{"compound": "ZrNF", "space_group": "P2_1/c", "method": "DFT (r2SCAN)", "max. phonon frequency [1/cm]": 829, "maximum ω_LO(Γ) [1/cm]": 829, "average phonon wavenumber [1/cm]": 349, "Debye characteristic temperature from the first moment of the phonon spectrum [K]": 670, "widest phononic band gap [1/cm]": 0, "zero-point energy [meV per atom]": 64.9}